First-principles data

At the DFT (r2SCAN) level, the (100) tetragonal UCuAs<sub>2</sub> surface (#129) (7.8 Å slab) shows a work function of 4.45 eV.

According to DFT (r2SCAN), tetragonal SrIrCoSi<sub>2</sub> (#119) has a lattice constant a of 4.031 Å and a lattice constant c of 10.63 Å.